When a full inhibitor layer of methoxytrimethylsilane (bound by SiMe3(OMe) + H* → SiC3H9* + CH4O) on amorphous SiO2 with 4.1 OH per nm² (1.45 nm² cell, 2.8 molecules per nm²) is calculated with HSE06-D3(BJ)//r²SCAN+rVV10 (remark: r2SCAN+rVV10 missed its lab check on layers' densities and losses; one patch of a glass that a learned potential made; the slab has a lower form; this layer may not form), the mean ΔE_r per molecule is -0.44 eV and the re-adsorption reaction energy of the least strongly bound molecule is -0.18 eV.
We ran r²SCAN+rVV10 on a full inhibitor layer of butylphosphonic acid (bound by BuPO3H2 + OH* → PC4H10O3* + H2O) on amorphous Al2O3 with 7.2 OH per nm² (1.11 nm² cell, 5.4 molecules per nm²) (remark: this method missed its lab check on layers' densities and losses; one patch of a glass that a learned potential made; the slab has a lower form) and found that its mean ΔE_r per molecule is -1.20 eV and its re-adsorption reaction energy of the least strongly bound molecule is -1.30 eV.
We ran optB88-vdW//r²SCAN+rVV10 on a full inhibitor layer of acetylacetone (enol) (bound by Hacac → C5H7O2* + ½ H2) on bare copper(111) (1.48 nm² cell, 2.7 molecules per nm²) (remark: r2SCAN+rVV10 missed its lab check on layers' densities and losses) and found that its mean ΔE_r per molecule is -0.50 eV and its re-adsorption reaction energy of the least strongly bound molecule is -0.50 eV.
When a full inhibitor layer of acetylacetone (enol) (bound by Hacac → C5H7O2* + ½ H2) on bare W(110) (1.48 nm² cell, 2.7 molecules per nm²) is calculated with RPBE//r²SCAN+rVV10 (remark: r2SCAN+rVV10 missed its lab check on layers' densities and losses; this form may be reached only by further steps), the mean ΔE_r per molecule is -0.80 eV and the re-adsorption reaction energy of the least strongly bound molecule is -0.20 eV.
We ran optB88-vdW//r²SCAN+rVV10 on a full inhibitor layer of methanethiol (bound by MeSH + OH* → CH3S* + H2O) on a-HfO₂ with an OH site density of 6.7 sites/nm² (1.19 nm² cell, 3.3 molecules per nm²) (remark: r2SCAN+rVV10 missed its lab check on layers' densities and losses; one patch of a glass that a learned potential made) and found that its mean ΔE_r per molecule is 0.07 eV and its re-adsorption reaction energy of the least strongly bound molecule is 0.26 eV.
When a full inhibitor layer of bis(dimethylamino)dimethylsilane (bound by SiMe2(NMe2)2 + H* → SiC4H12N* + C2H7N) on TiN(111) + 1 ML O (next-layer N sites) + 1/3 ML H (on O) (1.62 nm² cell, 1.8 molecules per nm²) is calculated with rev-vdW-DF2//r²SCAN+rVV10 (remark: r2SCAN+rVV10 missed its lab check on layers' densities and losses; sensitive to the site; some protons have moved; this layer may not form), the mean ΔE_r per molecule is -1.14 eV and the re-adsorption reaction energy of the least strongly bound molecule is -0.65 eV.
We ran optB88-vdW//r²SCAN+rVV10 on a full inhibitor layer of (dimethylamino)trimethylsilane (bound by SiMe3(NMe2) → SiC3H9* + C2H6N*) on Mo(110), with half a layer of O in threefold hollows (2×1) (1.82 nm² cell, 1.1 molecules per nm²) (remark: r2SCAN+rVV10 missed its lab check on layers' densities and losses; sensitive to the site) and found that its mean ΔE_r per molecule is -2.10 eV and its re-adsorption reaction energy of the least strongly bound molecule is -2.09 eV.
When a full inhibitor layer of 1,2-ethanedithiol (bound by ethanedithiol + NH2* → C2H5S2* + NH3) on amorphous Si3N4 with 4.3 NH2 and 4.3 NH per nm² (1.16 nm² cell, 3.4 molecules per nm²) is calculated with HSE06-D3(BJ)//r²SCAN+rVV10 (remark: r2SCAN+rVV10 missed its lab check on layers' densities and losses; one patch of a glass that a learned potential made; the slab has a lower form; this layer may not form), the mean ΔE_r per molecule is -0.48 eV and the re-adsorption reaction energy of the least strongly bound molecule is -0.50 eV.
We ran optB88-vdW//r²SCAN+rVV10 on a full inhibitor layer of (dimethylamino)trimethylsilane (bound by SiMe3(NMe2) + H* → SiC3H9* + C2H7N) on disordered RuO₂/Ru(0001) with 3.8 OH nm⁻², a stand-in for ruthenium's native oxide (1.57 nm² cell, 2.5 molecules per nm²) (remark: r2SCAN+rVV10 missed its lab check on layers' densities and losses; its electronic state is in doubt; one patch of a glass that a learned potential made) and found that its mean ΔE_r per molecule is -0.99 eV and its re-adsorption reaction energy of the least strongly bound molecule is -0.65 eV.
When a full inhibitor layer of ethanethiol (bound by EtSH → C2H5S* + ½ H2) on bare ruthenium(0001) (1.57 nm² cell, 6.3 molecules per nm²) is calculated with RPBE//r²SCAN+rVV10 (remark: r2SCAN+rVV10 missed its lab check on layers' densities and losses), the mean ΔE_r per molecule is -0.81 eV and the re-adsorption reaction energy of the least strongly bound molecule is 0.35 eV.
When a full inhibitor layer of pyridine (bound by pyridine + H* → C5H6N*) on a-TiO₂ with an OH site density of 4.1 sites/nm² (1.46 nm² cell, 1.4 molecules per nm²) is calculated with optB88-vdW//r²SCAN+rVV10 (remark: r2SCAN+rVV10 missed its lab check on layers' densities and losses; one more molecule would fit; one patch of a glass that a learned potential made), the mean ΔE_r per molecule is -1.39 eV and the re-adsorption reaction energy of the least strongly bound molecule is -1.17 eV.
We ran r²SCAN+rVV10 on a full inhibitor layer of bis(dimethylamino)dimethylsilane (bound by SiMe2(NMe2)2 + H* → SiC4H12N* + C2H7N) on OH-covered Cu₂O(100) (5.6 bridging OH per nm²), a model for native Cu oxide (1.43 nm² cell, 1.4 molecules per nm²) (remark: this method missed its lab check on layers' densities and losses) and found that its mean ΔE_r per molecule is -1.29 eV and its re-adsorption reaction energy of the least strongly bound molecule is -1.34 eV.